Calculated properties

Formula, Space group, System, Theory, Remark, Result
CoNi3Si8, C2/m, sheared by +2.4% between the [010] and [100] axes, GFN1-xTB (tight binding), -, strain energy per atom -6.681 meV/atom; shearing stress (τ) 0.116 GPa
GaAlAsSb, P3m1, +1.6% axial strain in the [0001] direction, PET-OMAD-S (machine-learned potential), -, strain energy per atom 2.110 meV/atom; applied uniaxial stress (σ > 0 for tension) 1.685 GPa
CdMg3Sn2O8, Imm2, sheared by +0.75% between the [010] and [100] axes, PET-OMat-S (machine-learned potential), -, strain energy per atom 0.090 meV/atom; shearing stress (τ) 0.299 GPa
WSTe, R3m, -0.5% biaxial strain parallel to (0001), PBE+D3(BJ), -, strain energy per atom 0.755 meV/atom; mean in-plane normal stress in the tension-positive convention -1.118 GPa
wurtzite CdSe, -, sheared by +1.5% between the [11-20] and [1-100] axes, PBEsol, -, strain energy per atom 0.264 meV/atom; shearing stress (τ) 0.198 GPa
Hf2CN, Pmmn, "-2.4% biaxial strain in (100), no Poisson relaxation", PET-MAD-S 1.6 (machine-learned potential), -, strain energy per atom 24.81 meV/atom; mean in-plane normal stress in the tension-positive convention -14.48 GPa
MgZn3O4, P3m1, -3% uniaxial strain along [0001], rigid-ion Morse (force field), -, strain energy per atom 2.221 meV/atom; applied uniaxial stress (σ > 0 for tension) -1.734 GPa
δ′-Ti2N, I41/amd, +0.8% biaxial strain in the (001) plane, GFN1-xTB (tight binding), -, strain energy per atom 1.087 meV/atom; mean in-plane normal stress in the tension-positive convention 1.601 GPa
ordered Ge0.25Si0.75O2, C2, "+2.4% biaxial strain in (001), no Poisson relaxation", rigid-ion Morse (force field), -, strain energy per atom 2.290 meV/atom; mean in-plane normal stress in the tension-positive convention 0.997 GPa
LiOH, P4/nmm, -0.75% axial strain in the [100] direction, PBE+D3(BJ), -, strain energy per atom 0.161 meV/atom; applied uniaxial stress (σ > 0 for tension) -0.524 GPa
PtNiSi2, Pmn2_1, "+1.6% biaxial strain in (100), no Poisson relaxation", MACE-MPA-0 (machine-learned potential), -, strain energy per atom 7.733 meV/atom; mean in-plane normal stress in the tension-positive convention 5.351 GPa
Ba2ZrSnO6, P4/mmm, +2.4% biaxial strain parallel to (110), SevenNet-0 (machine-learned potential), -, strain energy per atom 14.86 meV/atom; mean in-plane normal stress in the tension-positive convention 6.300 GPa
CrPbO4, Cmmm, "+1% biaxial strain in (001), no Poisson relaxation", SevenNet-l3i5 (machine-learned potential), -, strain energy per atom 1.610 meV/atom; mean in-plane normal stress in the tension-positive convention 2.007 GPa
Cd2AsCl, P3m1, +2% axial strain in the [0001] direction, PBEsol, -, strain energy per atom 0.550 meV/atom; applied uniaxial stress (σ > 0 for tension) 0.490 GPa
AgCuS, Cmcm, -1.5% biaxial strain parallel to (001), PBE, -, strain energy per atom 4.088 meV/atom; mean in-plane normal stress in the tension-positive convention -2.246 GPa
ordered HgSe0.25Te0.75, R3m, +0.5% axial strain in the [0001] direction, MACE-MPA-0+D3(BJ) (machine-learned potential), -, strain energy per atom 0.128 meV/atom; applied uniaxial stress (σ > 0 for tension) 0.243 GPa
PbTeO3, P2_1/m, -1% axial strain in the [010] direction, SevenNet-0 (machine-learned potential), -, strain energy per atom 0.333 meV/atom; applied uniaxial stress (σ > 0 for tension) -0.602 GPa
wurtzite SiGe, P63mc, "+4.5% biaxial strain in the (0001) plane, other dimensions held", PET-OMAD-S (machine-learned potential), -, strain energy per atom 45.75 meV/atom; mean in-plane normal stress in the tension-positive convention 6.926 GPa
Ti3VO8, Cm, -3% biaxial strain parallel to (001), MACE-MPA-0+D3(BJ) (machine-learned potential), -, strain energy per atom 18.92 meV/atom; mean in-plane normal stress in the tension-positive convention -8.481 GPa
LuGaO3, P6_3/mmc, +0.5% biaxial strain parallel to (0001), PBEsol, -, strain energy per atom 0.337 meV/atom; mean in-plane normal stress in the tension-positive convention 1.157 GPa
CuInI4, R-3m, +3% biaxial strain parallel to (0001), PBE+D3(BJ), -, strain energy per atom 8.337 meV/atom; mean in-plane normal stress in the tension-positive convention 1.295 GPa
Ti6AlSiC4, P-6m2, +3% biaxial strain in the (0001) plane, r²SCAN, -, strain energy per atom 26.54 meV/atom; mean in-plane normal stress in the tension-positive convention 11.22 GPa
InAlPSb, Pmm2, +2% biaxial strain in the (001) plane, PET-OMat-S (machine-learned potential), -, strain energy per atom 5.384 meV/atom; mean in-plane normal stress in the tension-positive convention 1.532 GPa
GePb3C3Sn, Pmm2, -1.5% axial strain in the [100] direction, r²SCAN, doubtful, strain energy per atom 1.831 meV/atom